| Compound | Symmetry | Case | Method | Remark | Change in net spin moment caused by a single vacancy [Bohr magnetons] |
|---|---|---|---|---|---|
| Cs$_{11}$La$_{13}$N$_2$S$_{23}$ | Pm, monoclinic | neutral lanthanum vacancy defect (Vac$_\text{La}$) | r²SCAN | - | 1 |
| δ′-Ti$_2$N | - | neutral nitrogen vacancy defect (Vac$_\text{N}$) | PBEsol | - | 0.00 |
| MgAl$_2$HfN$_4$ | R-3m, rhombohedral | neutral nitrogen vacancy defect (Vac$_\text{N}$) | r²SCAN | - | 0.00 |
| CdZn$_3$As$_4$O$_{14}$ | P2$_1$, monoclinic | neutral oxygen vacancy defect (Vac$_\text{O}$) | r²SCAN | - | 0.00 |
| NiAl$_2$O$_4$ | Pnma, orthorhombic | neutral oxygen vacancy defect (Vac$_\text{O}$) | r2SCAN+U | - | 0.00 |
| SbB$_4$As$_3$O$_{16}$ | R3, rhombohedral | neutral oxygen vacancy defect (Vac$_\text{O}$) | r²SCAN | - | 0.00 |
| LiNbO$_2$ | P-6m2, hexagonal | neutral niobium vacancy defect (Vac$_\text{Nb}$) | r²SCAN | - | 1.32 |
| Zn3(BO3)2 | P-1 | neutral O vacancy | HSE06 | - | 0.00 |
| Ag$_{22}$Cu$_8$TiTa$_8$MoTe$_{36}$Se$_4$ | P-4, tetragonal | neutral copper vacancy defect (Vac$_\text{Cu}$) | r2SCAN+rVV10 | - | 0.00 |
| HgCd2Te3 | Cc | neutral Te vacancy | r2SCAN+rVV10 | - | 0.00 |
| Na2CuVSe4 | C2 | neutral Cu vacancy | r2SCAN+rVV10 | - | 0.00 |
| Ho$_3$N$_2$ | P-3m1, trigonal | neutral nitrogen vacancy defect (Vac$_\text{N}$) | r2SCAN+D4 | 4f moments left out | 0.00 |
| aragonite-type LaBO$_3$ | - | neutral oxygen vacancy defect (Vac$_\text{O}$) | r²SCAN | - | 0.00 |
| Ca$_3$BeCdAs$_2$S$_2$ | R-3m, rhombohedral | neutral sulfur vacancy defect (Vac$_\text{S}$) | r2SCAN+rVV10 | - | 0.00 |
| MnNiAl$_2$ | I4/mmm, tetragonal | neutral manganese vacancy defect (Vac$_\text{Mn}$) | r²SCAN | - | 4.02 |
| Li2MgHfZrN4 | P21/m | neutral N vacancy | r²SCAN | - | 0.00 |
| RuIr$_3$Ga$_4$ | Im-3m, cubic | neutral iridium vacancy defect (Vac$_\text{Ir}$) | r²SCAN | - | 0.00 |
| ZnIn$_6$Al$_2$SnN$_{10}$ | P2$_1$, monoclinic | neutral nitrogen vacancy defect (Vac$_\text{N}$) | r²SCAN | - | 0.00 |
| Ti6NiPd | P4mm | neutral Ni vacancy | r²SCAN | - | 0.44 |
| HfV4O6 | Pnma | neutral V vacancy | r2SCAN+U | - | 1.03 |
| ordered In$_{0.5}$Al$_{0.5}$Te | I4/mcm, tetragonal | neutral tellurium vacancy defect (Vac$_\text{Te}$) | r2SCAN+rVV10 | - | 0.00 |
| YCu$_3$Ti$_4$O$_{12}$ | Im-3, cubic | neutral oxygen vacancy defect (Vac$_\text{O}$) | r2SCAN+U | - | -2 |
| Sc4GaS2 | Cmcm | neutral S vacancy | r²SCAN | - | 0.00 |
| WNiPt | C2/c | neutral Ni vacancy | r²SCAN | - | 0.00 |